First-principles data

EtNH2 adsorbed on a free monolayer of MoS2, undissociated, 0.72 molecules/nm² by r2SCAN+rVV10 → d_min(N_ads···S_surf), nonbonded 3.20 Å